First-principles data

Within r²SCAN+rVV10 on r²SCAN geometries, cleavage fracture on (100) planes in BN [F-43m] (stepped fracture surface, lateral cell size 5.11 Å by 5.11 Å) (remark: not checked against measurements; may depend on the slab's thickness) is found to have a relaxed work of separation W_sep for the lowest-energy structure found with r2SCAN (both surfaces combined) of 10.30 J/m².

Cleavage on the (100) plane of InP [F-43m] (cut between atomic planes 1.48 Å apart, with P outermost on one side and In on the other) was studied in PBEsol on rescaled r²SCAN geometries (remark: not checked against measurements; may be of another magnetic state; the clean faces are a reconstruction, which may need heat to form; may depend on the slab's thickness), where its relaxed work of separation W_sep in the 1×1 surface cell (both surfaces combined) equals 2.68 J/m².

Cleavage through a sheet of Cd on Rh sites in the (111) plane of Rh [Fm-3m] (4.0 Cd per nm² or 1 per 4 primitive cells of the plane, neutral cell, cut between atomic planes 2.19 Å apart) was studied in r²SCAN+rVV10 on r²SCAN geometries (remark: not checked against measurements; r2SCAN probably overstates the clean faces' magnetism), where its relaxed cleavage energy (sum over both faces) equals 4.54 J/m².

Within r²SCAN+rVV10 on r²SCAN geometries, cleavage on the (101) plane of BaTiO3 [P4mm] (tetragonal perovskite structure, cut between atomic planes 0.05 Å apart, with O outermost on both sides) (remark: not checked against measurements; in r2SCAN the structure is unstable, or nearly so, even before it's strained; may depend on the slab's thickness) is found to have a relaxed work of separation W_sep in the 1×1 surface cell (both surfaces combined) of 3.03 J/m² and an unrelaxed work of separation (both surfaces combined) of 4.55 J/m².

Cleavage fracture on (111) planes in PbTe [Fm-3m] (fracture surfaces ending in Te and Pb layers respectively, originally 1.89 Å apart) was studied in PBEsol on rescaled r²SCAN geometries (remark: not checked against measurements; may be of another magnetic state; may depend on the slab's thickness), where its relaxed work of separation W_sep in the 1×1 surface cell (both surfaces combined) equals 1.493 J/m² and its unrelaxed work of separation (both surfaces combined) equals 2.02 J/m².

Within r²SCAN, cleavage fracture on (11-20) planes in ZrB2 [P6/mmm] (AlB2-type phase, cut through a 1.58 Å interlayer gap, Zr and B atoms in the outermost plane of each half) (remark: not checked against measurements) is found to have a relaxed work of separation W_sep in the 1×1 surface cell (both surfaces combined) of 7.14 J/m², an unrelaxed work of separation (both surfaces combined) of 7.51 J/m², an ideal cleavage strength (rigid separation) of 56.3 GPa, a critical opening δc at peak cohesive stress of 0.6 angstrom and a rigid decohesion energy per bond crossing the cleavage plane of 0.91 eV.

Decohesion at a (100) layer of beryllium atoms substituting for copper in Cu [Fm-3m] (1 Be per 4 primitive in-plane unit cells (planar density 3.92 × 10¹⁴ cm⁻²), electrically neutral cell, fracture plane between layers initially 1.79 Å apart) was studied in r²SCAN (remark: not checked against measurements), where its relaxed cleavage energy (sum over both faces) equals 3.52 J/m².

Cleavage on the (10-10) plane of Ni2Al3 [P-3m1] (D513 structure, cut between atomic planes 1.16 Å apart, with Al outermost on one side and Ni and Al on the other) was studied in PBEsol on rescaled r²SCAN geometries (remark: not checked against measurements), where its relaxed work of separation W_sep in the 1×1 surface cell (both surfaces combined) equals 4.01 J/m², its unrelaxed work of separation (both surfaces combined) equals 4.24 J/m² and its critical stress σc for rigid cleavage, estimated at the r²SCAN peak-stress opening equals 25.1 GPa.

Cleavage fracture on (100) planes in BeSe [F-43m] (stepped fracture surface, lateral cell size 5.17 Å by 5.17 Å) was studied in HSE06 on r²SCAN geometries (remark: not checked against measurements; may depend on the slab's thickness), where its relaxed work of separation W_sep for the lowest-energy structure found with r2SCAN (both surfaces combined) equals 1.856 J/m².